Simulation summary

AuS2Br (C2221); r2SCAN+rVV10; m*_h,∥c 0.59 m_0; hole effective mass along [100] 11 m_0; m_h* along b 12 m_0
kesterite Cu2BeSnSe4; DFT-r2SCAN; m_h (∥ ab) 0.86 m_0; m*_h,∥c 0.76 m_0
monoclinic C6H4N2O2S (#14); r2SCAN+rVV10; hole mass along an axis tilted 15° from [10−1] 4.4 m_0; hole mass along an axis tilted 2° from [101] 5.3 m_0; m_h* along b 8.2 m_0
orthorhombic Ca2ZnMoN4 (#31); DFT-r2SCAN; m_h* along b 3.0 m_0; m*_h,∥c 5.8 m_0; hole effective mass along [100] 5.9 m_0
orthorhombic CsTiVF6 (#74); r2SCAN+U; hole effective mass along [100] 2.3 m_0; m*_h,∥c 15 m_0; m_h* along b 28 m_0
monoclinic FrSeO2Cl (#11); r2SCAN+rVV10; hole effective mass along [100] 0.41 m_0; hole effective mass perpendicular to the ab plane 13 m_0; m_h* along b 18 m_0
rhombohedral TmCu3S3 (#148); DFT-r2SCAN; m_h (∥ ab) 0.55 m_0; m*_h,∥c 1.4 m_0
monoclinic RbKCdBr4 (#11); r2SCAN+rVV10; m_h* along b 0.42 m_0; effective hole mass along a direction tilted 12° from the normal to the b–c plane 16 m_0; hole effective mass at 12 degrees from the crystallographic c direction 28 m_0
Y2NiRhO6 (C2/m); r2SCAN+U; m_h at 10° to [100] 4.0 m_0; hole effective mass at 10° from the normal to the ab plane 4.8 m_0; m_h* along b 5.5 m_0
monoclinic Rb2Ag2ThTe4 (#12); r2SCAN+rVV10; m_h* along b 0.26 m_0; hole effective mass along [100] 1.4 m_0; hole effective mass perpendicular to the ab plane 17 m_0
monoclinic BaNi(SO4)2 (#12); r2SCAN+U; m_h* along b 2.8 m_0; hole effective mass along [100] 4.5 m_0
triclinic C6H14O2S2 (#2); r2SCAN+rVV10; effective mass of holes at 26° to the b-axis 2.4 m_0; m_h at 29° to [100] 4.9 m_0; hole mass along an axis tilted 4° from [1−1−1] 8.1 m_0
monoclinic Y2OS2 (#14); DFT-r2SCAN; hole effective mass at 11 degrees from the crystallographic c direction 0.55 m_0; effective hole mass along a direction tilted 11° from the normal to the b–c plane 2.8 m_0; m_h* along b 2.9 m_0
orthorhombic Na3Fe2S4 (#62); DFT-r2SCAN; m_h* along b 3.9 m_0; hole effective mass along [100] 18 m_0; m*_h,∥c 36 m_0
triclinic NaUO2(AsO4) (#2); DFT-r2SCAN; m_h* along b 3.6 m_0; effective hole mass along a direction tilted 9° from the normal to the b–c plane 6.7 m_0
monoclinic LiFeF5 (#15); r2SCAN+U; m*_h,∥c 1.7 m_0; m_h* along b 12 m_0